DFT results

interstitial C at the coincidence interface of Al-terminated θ-CuAl2(001) with TiN(001), one solute atom per 0.72 nm², matched at 1:4 surface cells, rotated by 0°, TiN strained by 0.3% and 0.3% / r²SCAN (remark: not checked against measurements; an idealized interface, with no sites tried inside the TiN) / segregation energy from an interstitial site in bulk CuAl2 (negative if bound) (most stable site): -0.12 eV
N interstitial segregant at the (112)[1-10] symmetrical tilt grain boundary in CuAl2 (θ phase), most stable interstitial site that displaces no host atom, one solute atom per 0.83 nm² / r²SCAN (remark: not checked against measurements; it's nearly two separate defects in one place) / segregation energy from an interstitial site in bulk CuAl2 (negative if bound): 0.06 eV